Simulation summary

We ran r2SCAN on CaYAg4 (#65) and found that its partial DOS of Ca 3d states at E_F per eV and Ca atom is 0.47, its partial DOS of Y 4d states at E_F per eV and Y atom is 1.10 and its partial DOS of Ag 4d states at E_F per eV and Ag atom is 0.027.
We ran r2SCAN on CaNi2Cu (#166) and found that its partial DOS of Ca 3d states at E_F per eV and Ca atom is 0.16, its partial DOS of Ni 3d states at E_F per eV and Ni atom is 0.82 and its partial DOS of Cu 3d states at E_F per eV and Cu atom is 0.12.
We ran r2SCAN on LaNi2Al (#59) and found that its partial DOS of La 5d states at E_F per eV and La atom is 0.58, its partial DOS of La 4f states at E_F per eV and La atom is 0.075, its partial DOS of Ni 3d states at E_F per eV and Ni atom is 0.30 and its partial DOS of Al 3p states at E_F per eV and Al atom is 0.38.
We ran r²SCAN+rVV10 on BaMgAgBi2 (#119) and found that its partial DOS of Ba 5d states at E_F per eV and Ba atom is 0.23, its partial DOS of Ag 4d states at E_F per eV and Ag atom is 0.10, its partial DOS of Bi 6s states at E_F per eV and Bi atom is 0.015 and its partial DOS of Bi 6p states at E_F per eV and Bi atom is 0.72.
We ran r2SCAN on Ba3Pd4In4 (Immm) and found that its partial DOS of Ba 5d states at E_F per eV and Ba atom is 0.32, its partial DOS of Pd 4d states at E_F per eV and Pd atom is 0.13, its partial DOS of In 5s states at E_F per eV and In atom is 0.044 and its partial DOS of In 5p states at E_F per eV and In atom is 0.54.
We ran r2SCAN on Zr3TiRh4 (#123) and found that its partial DOS of Zr 4d states at E_F per eV and Zr atom is 1.59, its partial DOS of Ti 3d states at E_F per eV and Ti atom is 1.18 and its partial DOS of Rh 4d states at E_F per eV and Rh atom is 0.66.
When CaMgPd4Sn2 (#166) is calculated with r2SCAN, the partial DOS of Ca 3d states at E_F per eV and Ca atom is 0.28, the partial DOS of Pd 4d states at E_F per eV and Pd atom is 0.22, the partial DOS of Sn 5s states at E_F per eV and Sn atom is 0.070 and the partial DOS of Sn 5p states at E_F per eV and Sn atom is 0.53.
We ran r2SCAN on LiYbPb (#187) and found that its partial DOS of Yb 5d states at E_F per eV and Yb atom is 0.14, its partial DOS of Yb 4f states at E_F per eV and Yb atom is 3.38, its partial DOS of Pb 6s states at E_F per eV and Pb atom is 0.005 and its partial DOS of Pb 6p states at E_F per eV and Pb atom is 0.16.